Computed values

Formula & Symmetry & Functional & Result & measured \\
\hline
monoclinic Zn2CdS3 & No. 9 & r2SCAN shifted to the HSE06 gap & refractive index at 589 nm (at 9° from c) 2.40; refractive index at 589 nm (along b) 2.41; refractive index at 589 nm (nearly perpendicular to the bc plane) 2.41 & - \\
monoclinic DyPrRb2Te4 & No. 10 & r2SCAN+rVV10 shifted to the HSE06 gap & refractive index at 589 nm (perpendicular to the ab plane) 2.60; refractive index at 589 nm (along b) 2.92; refractive index at 589 nm (along a) 2.92 & - \\
monoclinic IrBi2SrO6 & No. 14 & r2SCAN shifted to the HSE06 gap & refractive index at 589 nm (at 10° from c) 2.22; refractive index at 589 nm (along b) 2.26; refractive index at 589 nm (at 23° from a) 2.88 & - \\
hexagonal MnRbBr3 & No. 185 & r2SCAN+U+rVV10 shifted to the HSE06 gap & refractive index at 589 nm (across c) 1.85; refractive index at 589 nm (along c) 1.88 & - \\
monoclinic Cd2Br3F & No. 12 & r2SCAN+rVV10 shifted to the HSE06 gap & refractive index at 589 nm (nearly perpendicular to the ab plane) 1.87; refractive index at 589 nm (at 9° from a) 1.89; refractive index at 589 nm (along b) 1.89 & - \\
tetragonal ScSO4Cl & No. 129 & r2SCAN shifted to the HSE06 gap & refractive index at 589 nm (across c) 1.71; refractive index at 589 nm (along c) 1.81 & - \\
monoclinic Pd2CaF6 & No. 15 & r2SCAN shifted to the HSE06 gap & refractive index at 589 nm (along a) 1.71; refractive index at 589 nm (along b) 1.84; refractive index at 589 nm (perpendicular to the ab plane) 2.04 & - \\
tetragonal C10H16N8O3 & No. 80 & r2SCAN+rVV10 shifted to the HSE06 gap & refractive index at 589 nm (across c) 1.87; refractive index at 589 nm (along c) 1.60 & - \\
triclinic C3H14AgClN6OS3 & No. 2 & r2SCAN+rVV10 shifted to the HSE06 gap & refractive index at 589 nm (at 42° from c) 1.80; refractive index at 589 nm (at 48° from c) 1.87; refractive index at 589 nm (at 36° from b) 1.94 & - \\
CaTiO3 & P4mm & r2SCAN shifted to the HSE06 gap & refractive index at 589 nm (across c) 2.20; refractive index at 589 nm (along c) 2.17 & CaTiO3 (perovskite, Pnma): refractive index = 2.34 (mean index) \\
monoclinic NpCs2O2Se2 & No. 12 & r2SCAN+rVV10 shifted to the HSE06 gap & refractive index at 589 nm (at 17° from a) 2.04; refractive index at 589 nm (at 12° from c) 2.60; refractive index at 589 nm (along b) 4.59 & - \\
KLi6TaO6 & R-3m & r2SCAN shifted to the HSE06 gap & refractive index at 589 nm (across c) 1.82; refractive index at 589 nm (along c) 1.78 & - \\
orthorhombic Na5AuO5C & No. 25 & r2SCAN shifted to the HSE06 gap & refractive index at 589 nm (along a) 1.62; refractive index at 589 nm (along b) 1.83; refractive index at 589 nm (along c) 1.69 & - \\
LiNpBr4 & Imma & r2SCAN+rVV10 shifted to the HSE06 gap & refractive index at 589 nm (along a) 1.82; refractive index at 589 nm (along b) 1.92; refractive index at 589 nm (along c) 1.89 & - \\
orthorhombic Cs2S2 & No. 71 & r2SCAN+rVV10 shifted to the HSE06 gap & refractive index at 589 nm (along a) 1.79; refractive index at 589 nm (along b) 1.98; refractive index at 589 nm (along c) 1.78 & - \\
Cu(SCN)2 & P-1 & r2SCAN+rVV10 shifted to the HSE06 gap & refractive index at 589 nm (at 45° from c) 1.81; refractive index at 589 nm (at 46° from c) 2.16; refractive index at 589 nm (at 6° from b) 3.79 & - \\
orthorhombic MgSr2Sb2 & No. 36 & r2SCAN+rVV10 shifted to the HSE06 gap & refractive index at 589 nm (along a) 3.60; refractive index at 589 nm (along b) 3.60; refractive index at 589 nm (along c) 3.54 & - \\
tetragonal PtFr2H4 & No. 139 & r2SCAN+rVV10 shifted to the HSE06 gap & refractive index at 589 nm (across c) 1.88; refractive index at 589 nm (along c) 1.90 & - \\
Ce(AsO4)Cl & C2/m & r2SCAN shifted to the HSE06 gap & refractive index at 589 nm (along b) 2.10; refractive index at 589 nm (at 4° from c) 2.31; refractive index at 589 nm (nearly perpendicular to the bc plane) 2.49 & - \\
tetragonal TaCrSr2O6 & No. 87 & r2SCAN+U shifted to the HSE06 gap & refractive index at 589 nm (across c) 2.13; refractive index at 589 nm (along c) 2.14 & - \\
trigonal RbPaP2O8 & No. 147 & r2SCAN shifted to the HSE06 gap & refractive index at 589 nm (across c) 1.65; refractive index at 589 nm (along c) 1.68 & - \\
monoclinic Na2B2Se7 & No. 15 & r2SCAN shifted to the HSE06 gap & refractive index at 589 nm (along b) 2.33; refractive index at 589 nm (at 21° from c) 2.41; refractive index at 589 nm (at 51° from a) 2.97 & - \\
rhombohedral Fe3NbV2P6O24 & No. 146 & r2SCAN+U shifted to the HSE06 gap & refractive index at 589 nm (across c) 1.87; refractive index at 589 nm (along c) 1.49 & - \\
SrAgTeF & P4/nmm & r2SCAN shifted to the HSE06 gap & refractive index at 589 nm (across c) 2.71; refractive index at 589 nm (along c) 2.62 & - \\
monoclinic MoScO4Cl & No. 12 & r2SCAN shifted to the HSE06 gap & refractive index at 589 nm (at 12° from a) 1.93; refractive index at 589 nm (along b) 1.94; refractive index at 589 nm (at 42° from c) 1.95 & - \\
rhombohedral CrAuSe2 & No. 166 & r2SCAN shifted to the HSE06 gap & refractive index at 589 nm (across c) 3.86; refractive index at 589 nm (along c) 3.71 & - \\
Ag2V2O7 & C2/c & r2SCAN shifted to the HSE06 gap & refractive index at 589 nm (perpendicular to the bc plane) 2.16; refractive index at 589 nm (along b) 5.94; refractive index at 589 nm (along c) 4.47 & - \\
AgAuF3 & Pmmn & r2SCAN shifted to the HSE06 gap & refractive index at 589 nm (along a) 2.02; refractive index at 589 nm (along b) 2.21; refractive index at 589 nm (along c) 14.94 & - \\
monoclinic C10H8CaF4O6 & No. 15 & r2SCAN+rVV10 shifted to the HSE06 gap & refractive index at 589 nm (at 43° from c) 1.48; refractive index at 589 nm (along b) 1.64; refractive index at 589 nm (at 32° from a) 1.67 & - \\
monoclinic Tl2NaSbCl6 & No. 14 & r2SCAN+rVV10 shifted to the HSE06 gap & refractive index at 589 nm (at 22° from a) 2.11; refractive index at 589 nm (at 55° from c) 2.12; refractive index at 589 nm (along b) 2.13 & - \\
triclinic C20H20N4O6S2 & No. 2 & r2SCAN+rVV10 shifted to the HSE06 gap & refractive index at 589 nm (at 40° from a) 1.58; refractive index at 589 nm (at 32° from c) 1.95; refractive index at 589 nm (at 10° from b) 2.10 & - \\
BaBe2CoF8 & C2/m & r2SCAN+U shifted to the HSE06 gap & refractive index at 589 nm (along b) 1.43; refractive index at 589 nm (along a) 1.43; refractive index at 589 nm (perpendicular to the ab plane) 1.44 & - \\